Calculated properties

| Compound | Space group | Case | Functional | Remark | Result |
|---|---|---|---|---|---|
| MoOI* → MoI* + O* on Mo(321) | - | - | harmonic transition-state theory on r2SCAN+rVV10//rev-vdW-DF2 | the same calculation in rev-vdW-DF2 missed its lab check on barriers | log10 kf(200 °C) in s⁻¹ 5.4; log10 kf(300 °C) in s⁻¹ 6.7; log10 kf(400 °C) in s⁻¹ 7.6; log10(k_rev/s⁻¹) at 300 °C, per site at unit coverages 7.4 |
| electron-induced dipolar dissociation of gaseous C2F5COF into F⁻ and CF3CFCFO⁺ | - | parent molecule: pentafluoropropionyl fluoride | PBE0-D3(BJ)//ωB97X-D3(BJ) | not checked against measurements | thermochemical threshold at 0 K 11.46 eV |
| (01-14) Ru surface | P63/mmc, No. 194 | vicinal to (0001), no surface reconstruction | RPBE on rescaled PBEsol geometries | not checked against measurements | surface energy σ 2.8 J m-2 |
| ZrO2, polar orthorhombic phase (Pca21) | - | on a (111) polar-phase template at +3% epitaxial strain, each phase in its own minimum-energy orientation | r2SCAN+rVV10 | - | average effective coordination number of Zr 6.5; average first-shell bond length of Zr 2.153 Å; average effective coordination number of O 3.3; average first-shell bond length of O 2.154 Å |
| CH3Cl* → CH3* + Cl* on Ni(111) | - | - | RPBE//rev-vdW-DF2 | not checked against measurements | reaction energy with each species adsorbed separately -1.05 eV |
| Mo(CH3NCH2)* on tetragonal MoSi2(110) (Mo/Si termination) | - | - | rev-vdW-DF2 | - | longest C-N bond length in the adsorbate 1.47 Å |
| two-atom system of uncharged Pd and Pt in free space | - | minimum-energy electronic state among those found | scalar-relativistic r2SCAN | - | gap from the lowest to the next electron configuration found with the atoms 0.45 Å apart 0.03 eV; gap from the lowest to the next electron configuration found with the atoms 0.5 Å apart 0.43 eV; gap from the lowest to the next electron configuration found with the atoms 0.6 Å apart 0.69 eV; gap from the lowest to the next electron configuration found with the atoms 0.7 Å apart 0.15 eV; gap from the lowest to the next electron configuration found with the atoms 0.8 Å apart 0.39 eV; gap from the lowest to the next electron configuration found with the atoms 0.9 Å apart 0.04 eV |
| PdSi | Pnma | randomly placed Pd vacancies, 6.2 per 100 lattice sites, or 12% of the Pd sites | r2SCAN on PBEsol geometries | a cell changed shape, which a film might not allow | estimated relative weight of Si states in the Fermi-level PDOS 31 %; estimated relative weight of Pd states in the Fermi-level PDOS 69 % |
| H-passivated Si(100)-2×1 with each dimer atom bonded to one H | - | trimethoxy(propyl)silane adsorbed, 1.18 nm² supercell | r2SCAN+rVV10 | not checked against measurements | adsorption energy for molecular (undissociated) adsorption, negative if favorable -0.48 eV |
| clean (110) surface of InP | - | reaction Ga(CH3)3(g) → Ga(CH3)2* + CH3* (dissociative adsorption; Ga(CH3)2 goes to the P atom and CH3 to the In atom) at two bonded surface atoms (bare In and bare P), 1.47 nm² supercell | HSE06-D3(BJ)//r2SCAN+rVV10 | r2SCAN+rVV10 missed its lab check on barriers | energy barrier relative to the adsorbed reactants 0.38 eV; ETS relative to the separated reactants -0.97 eV; Ea,rev 0.48 eV |
| AlI3/NiAl(110) adsorption system (Al/Ni-terminated, 12.8 Al/nm² preadsorbed) | - | surface cell area 0.94 nm² | RPBE//rev-vdW-DF2 | the same calculation in rev-vdW-DF2 missed its lab check on clean surfaces; it may split as it lands | shift in adsorption energy vs. the clean surface (positive if weaker) -0.09 eV |
| gas-phase protolysis Pt(acac)2 + HCOOH → Pt(HCOO)(acac) + Hacac | - | Hacac: acetylacetone (enol), acac: acetylacetonate | PBE0-D3(BJ)//ωB97X-D3(BJ) | the same calculation in ωB97M-V missed its lab check on transition metals' reaction enthalpies | enthalpy of reaction at 298 K 58.4 kJ mol⁻¹ |
| glassy Si4O5N2 | - | reaction Si-O + HF → Si-F + H-O of one molecule with one Si-O bond, attack at Si bearing 2 O and 2 N, leaving O attached to 2 Si with a bond angle of 91°, at one 1.65 Å bond selected for a low-energy product | rev-vdW-DF2 on r2SCAN+rVV10 geometries | barely checked against measurements; a learned potential made the glass; probably about 0.2 eV too low, to judge by coupled cluster on molecules; the attacked bond doesn't fully break | ETS (vs. free gas + empty glass) 0.49 eV; activation energy relative to the molecule's lowest-energy state next to the bond 0.50 eV |
| Bi4Pt3La3 | I-43d, No. 220 | after r2SCAN structural relaxation | HSE06 + Boltzmann transport with a constant mean free path | the same calculation in r2SCAN missed its lab check; without dispersion, so weakly bound layers or chains may lie too far apart | ordinary low-field Hall coefficient RH at 295 K (negative for electrons) -3.08 ×10⁻¹⁰ m³/C |
| gas-phase ion-pair formation e⁻ + Ga(hfac) → Ga⁺ + hfac⁻ + e⁻ | - | hfac: hexafluoroacetylacetonato | r2SCAN-D4//ωB97X-D3(BJ) | not checked against measurements | thermochemical threshold at 0 K 6.75 eV |
| bare Ru(0001) vs. methylated amorphous SiO2 standing in for SiOCH, σ(Si-CH3) = 2.8 nm⁻², σ(OH) = 1.4 nm⁻² | - | initial uptake of (ethylcyclopentadienyl)(pyrrolyl)ruthenium after the inhibitor (dimethylamino)trimethylsilane (100 Pa; a layer with a one-molecule gap in each cell wherever it stays, which leaves SiOCH with none), precursor partial pressure 10 Pa | transition-state theory on r2SCAN+rVV10 (no better than guessing on published processes) | this method missed its lab check on sticking probabilities; first steps on ideal surfaces, not a film's selectivity; one patch of a glass that a learned potential made; the slab may have a lower form; this approach missed its lab check on selectivity; uptake on Ru(0001) may be too high | log10 of the relative uptake rate on Ru(0001) versus SiOCH at 150 °C 13.9; log10 of the relative uptake rate on Ru(0001) versus SiOCH at 250 °C 11.4; log10 of the relative uptake rate on Ru(0001) versus SiOCH at 350 °C 9.7 |
| amorphous In-Ga-Zn oxide (In:Ga:Zn = 2:1:3) | - | O atom (bonded to 1 In and 3 Zn; 3.07 Å from the defect) at an O vacancy holding one H (charge -1; as H on metal; the missing O was bonded to 2 In, 1 Ga and 1 Zn; nearest metals In at 2.1 Å, Zn at 2.1 Å, Ga at 2.1 Å, In at 2.2 Å and Zn at 3.3 Å) | r²SCAN | not checked against measurements; a learned potential made the glass; metals trap two of the electrons, and in HSE06 such forms are almost never as stable as charge +1; includes a lasting rearrangement of the glass; without the cell's charged background, about 0.2 eV higher per unit of positive charge; with the core hole its sign may differ | initial-state O 1s core-level binding energy shift relative to the O average in the defect-free film 0.51 eV; initial-state O 1s core-level shift (CLS) from the same atom's binding energy in the pristine structure 0.02 eV |
| α-cristobalite SiO2(101) with 4.9 single silanols per nm² | - | reaction O-SiHCl2* + NH3 → O-SiHCl(NH2)* + HCl (co-reactant's ligand exchange; following O-H* + SiHCl3 → O-SiHCl2* + HCl; the grafted Si is bonded to one O of the surface), 1.63 nm² cell | ωB97M-V//r2SCAN+rVV10 | not checked against measurements | energy of adsorption before reaction, with negative values for bound states -0.67 eV; reaction energy from separated reactants to separated products 0.19 eV; energy of reaction from isolated reactants to isolated products, at the best site identified 0.05 eV; energy of the adsorbed products relative to the separated reactants, before desorption -0.24 eV; energy cost of desorbing the gaseous product from the surface 0.43 eV |
| bare amorphous HfO2 | - | recoil ejection of O from the surface, momentum imparted along the outward normal to the topmost atom, O, held to the surface by 2 O-Hf bonds, 1.19 nm² surface cell at 0 K | r²SCAN | not checked against measurements; a learned potential made the glass | unrelaxed removal energy of neutral O (all atoms fixed) 9.57 eV |
| gaseous Ir(hfac) | - | name: (hexafluoroacetylacetonato)iridium | ωB97M-V//ωB97X-D3(BJ) | not checked against measurements; spin-contaminated | adiabatic electron affinity 1.75 eV; E(neutral) − E(anion) at the anion's equilibrium geometry 2.06 eV |
| first transition state in the aqueous cleavage of the Si-N bond of Si(OH)3-NHSiH3 (a cluster model of silicon nitride) by NH2OH (by its O) | - | 3 further explicit waters, etchant at 1 mol/L, associative path; at this point: Si-O forms | B3LYP-D4/C-PCM | - | r(Si–N_leaving) 1.901 Å; abs(ν_imag) 156 cm^-1; r(Si–O, forming) 2.355 Å; ∠(incoming group···central atom–leaving group) 174 degrees |
| amorphous In-Ga mixed oxide with a molar In-to-Ga ratio of 2:1 | - | Ga atom (bonded to 5 O; 2.57 Å from the defect) at interstitial H (charge -1; as H on metal; nearest metals In at 1.9 Å, In at 1.9 Å, Ga at 2.5 Å, Ga at 2.6 Å and In at 3.2 Å) | r²SCAN | not checked against measurements; a learned potential made the glass; usually not the lowest form at this charge; includes a lasting rearrangement of the glass; without the cell's charged background, about 0.2 eV higher per unit of positive charge; with the core hole its sign may differ | initial-state Ga 1s core-level binding energy shift relative to the Ga average in the defect-free film -0.29 eV; initial-state Ga 1s core-level shift (CLS) from the same atom's binding energy in the pristine structure -0.21 eV |
| InGaZnO4 (amorphous, quench rate = 270 K/ps) | - | O atom (bonded to 1 Ga and 2 Zn at 1.87 to 1.93 Å), melt-quench model no. 8, without defects | LAK on r2SCAN geometries | such values missed their lab check; a learned potential made the glass | ¹⁷O quadrupolar coupling constant C_Q 4.03 MHz |
| gaseous NH2F | - | name: fluoroamine | ωB97M-V//ωB97X-D3(BJ) | not checked against measurements | adiabatic ionization energy 10.33 eV; adiabatic electron affinity for forming the anion as weakly bound fragments 1.20 eV; VDE (fragmented anion, loosely held together) 4.03 eV |
| the gas-phase reaction HfCl3(NiPr2) → HfCl3 + NiPr2 | - | - | ωB97M(2)//PBE0-D3(BJ) | not checked against measurements | bond dissociation enthalpy at 298 K 419.0 kJ mol⁻¹ |
| W(110)/a-SiO2/W(110) MIM structure with 1.8 added oxygen atoms per nm² | - | Si atom (bonded to 4 O at 1.60 to 1.62 Å; 4.6 Å into the amorphous SiO2 from the electrode's outer plane) in a stack | PBEsol ΔSCF on r2SCAN geometries | atoms' shifts narrowly missed their lab check; one small model of the interface; the stack has a lower, rebuilt form; the shift's zero is unsure by a few tenths of an eV; the frozen core made Si's shifts 12% too large in test molecules | ΔEB(Si 2p) relative to the a-SiO2 average taken 3–5.5 Å from the metal electrode 0.10 eV; initial-state Si 2p binding-energy shift, referenced to the average in the a-SiO2 at 3–5.5 Å from the metal -0.15 eV; final-state part of the Si 2p CLS (vs. a-SiO2 mean, 3–5.5 Å from the metal) 0.25 eV |
| near-interfacial V_O defect containing 2 added F atoms, a-HfO2 on a-In2O3 | - | depth in a-In2O3 = 0.6 Å, relative to interface 1 | HSE06 | one site in one model; a metastable level; the glass itself may hold the carrier; this method missed its lab check | thermodynamic transition level ε(+2/+1) relative to the valence band maximum of amorphous In2O3 1.14 eV; thermodynamic transition level ε(+1/0) relative to the valence band maximum of amorphous In2O3 0.68 eV |
| h-RuZrP | - | after r2SCAN structural relaxation | HSE06 + Boltzmann transport with a constant mean free path | not checked against measurements | [ρ(B) − ρ(0)]/ρ(0) (orbital, B ⊥ J, mean of three axes, Bλ = 100 T nm) 1.6 %; [ρ(B) − ρ(0)]/ρ(0) (orbital, B ⊥ J, mean of three axes, Bλ = 1000 T nm) 32 %; orbital Δρ/ρ (B ∥ I, three-axis average, Bℓ = 100 T nm) 0.72 %; orbital Δρ/ρ (B ∥ I, three-axis average, Bℓ = 1000 T nm) 15 % |
| the gas-phase ligand exchange ZrCl4 + Al(CH3)3 → Zr(CH3)Cl3 + Al(CH3)2Cl | - | - | ωB97X-D3(BJ) | - | bond length r(Zr–Cl) (reactant 1, reacting bond) 2.31 Å; Zr–Cl Mayer bond order in the first reactant (reacting bond) 1.12; q_Hirshfeld(Zr) in the first reactant 0.63 e; bond distance d(Al–C) (reactant 2, reacting bond) 1.96 Å; Mayer bond order of the reacting Al-C bond in the second reactant 1.05; Hirshfeld charge on Al in the second reactant 0.59 e |
| amorphous In-Zn mixed oxide with a molar In-to-Zn ratio of 1:3 | - | O atom (bonded to 1 In and 3 Zn; 3.37 Å from the defect) at interstitial H (charge +1; as a hydroxyl; nearest metals Zn at 2.1 Å, Zn at 2.4 Å, In at 2.6 Å, In at 2.7 Å and Zn at 2.7 Å) | r²SCAN | such values missed their lab check; a learned potential made the glass; includes a lasting rearrangement of the glass | ¹⁷O quadrupolar coupling constant C_Q -2.14 MHz; electric-field-gradient (EFG) asymmetry η 0.46 |
| monoclinic HfO2(001) slab confined between the (001) faces of two TaN electrodes | - | Ta atom (bonded to 5 N at 2.06 to 2.55 Å and 1 Hf at 3.30 Å; in the electrode's outer plane) in a stack | PBEsol ΔSCF on r2SCAN geometries | atoms' shifts narrowly missed their lab check; one small model of the interface; the stack has a lower, rebuilt form | Ta 4f core-level shift relative to the free TaF5 molecule (solid BE from EF, molecular BE from E_vac) -11.41 eV; XPS binding-energy shift of Ta 4f referenced to the average line in the electrode's interior 0.09 eV; tantalum 4f binding energy shift excluding final-state screening, measured from the average line inside the electrode 0.06 eV; final-state (screening) contribution to the Ta 4f binding-energy shift, referenced to the electrode-interior average 0.03 eV |
| SiBr4 on an initially clean (010) face of NiSi, orthorhombic Pnma cell, shortest axis b | - | coverage 0.89 × 10¹⁴ cm⁻², molecular state | r2SCAN+rVV10 | not checked against measurements; the thin slab distorts; the surface is metastable, as it has a lower form; at best metastable, as a reacted form is lower in r2SCAN+rVV10 | adsorption energy (negative if bound) -0.81 eV |